Relaxed structures from a DFT study of MoOCl4 adsorbed on Mo(110) precovered with 5.3 H per nm²

They can include metastable forms and reference structures, such as a clean host or a free molecule. Learned potentials proposed many of the starting structures, and made any amorphous part.

A slab (Cl4H6Mo65O), relaxed in rev-vdW-DF2 with the first 32 atoms held:
76
Lattice="10.9074 0 0 -3.6358 10.2836 0 0 0 25" pbc="T T F"
Mo 0 0 6
Mo 2.727 0 6
Mo 5.454 0 6
Mo 8.181 0 6
Mo -0.909 2.571 6
Mo 1.818 2.571 6
Mo 4.545 2.571 6
Mo 7.272 2.571 6
Mo -1.818 5.142 6
Mo 0.909 5.142 6
Mo 3.636 5.142 6
Mo 6.363 5.142 6
Mo -2.727 7.713 6
Mo 0 7.713 6
Mo 2.727 7.713 6
Mo 5.454 7.713 6
Mo 0.909 1.285 8.226
Mo 3.636 1.285 8.226
Mo 6.363 1.285 8.226
Mo 9.089 1.285 8.226
Mo 0 3.856 8.226
Mo 2.727 3.856 8.226
Mo 5.454 3.856 8.226
Mo 8.181 3.856 8.226
Mo -0.909 6.427 8.226
Mo 1.818 6.427 8.226
Mo 4.545 6.427 8.226
Mo 7.272 6.427 8.226
Mo -1.818 8.998 8.226
Mo 0.909 8.998 8.226
Mo 3.636 8.998 8.226
Mo 6.363 8.998 8.226
Mo 2.75 0.023 10.446
Mo 1.824 2.595 10.446
Mo 3.631 5.138 10.443
Mo 6.354 5.109 10.434
Mo 5.445 7.686 10.435
Mo 4.557 10.272 10.442
Mo 5.464 0.011 10.471
Mo -0.906 2.576 10.466
Mo 4.562 2.566 10.473
Mo 7.297 2.552 10.453
Mo 9.064 5.142 10.485
Mo 0.886 5.162 10.476
Mo -2.708 7.709 10.469
Mo -0.001 7.728 10.488
Mo 2.719 7.708 10.472
Mo -3.623 10.279 10.469
Mo 3.67 1.248 12.635
Mo 0.94 1.255 12.645
Mo 0.063 3.802 12.603
Mo 5.471 3.786 12.563
Mo 2.724 3.866 12.629
Mo 7.204 6.365 12.576
Mo 4.537 6.472 12.646
Mo 3.746 9.031 12.607
Mo 6.452 9.022 12.641
Mo 6.401 1.265 12.658
Mo 9.043 1.335 12.655
Mo 8.203 3.846 12.71
Mo 1.889 6.356 12.655
Mo -1.777 9.03 12.692
Mo 0.855 8.99 12.701
Mo -0.903 6.495 12.793
H 1.317 2.931 13.74
H 4.018 2.954 13.713
H 3.292 7.431 13.691
H 4.939 0.37 13.759
H 7.656 0.366 13.804
H 9.521 2.903 13.759
O 8.53 5.52 13.979
Cl 0.763 7.223 14.627
Mo 8.185 7.551 14.556
Cl -3.251 9.999 14.733
Cl 5.854 6.414 14.841
Cl -1.892 7.389 16.73
